r2SCAN gives the (101̄0) Sc₄AsSe₃ surface (space group P6₃/mmc) a surface formation energy of 0.86 J/m^2.
r2SCAN+U gives TiRh₂MgO₆ (space group R3) an average volume per atom of 10.4 Å^3/atom.